Calculated properties

According to an independent-particle absorption spectrum (r²SCAN, shifted to HSE06's gap), Ba₂UO₂Br₂F₄ (C2/m) has a high-frequency dielectric constant ε∞ in the independent-particle approximation of 3.08, a polarization anisotropy of the absorption onset of 1.06 eV and a calculated absorption onset offset E_onset − Eg of 1.36 eV.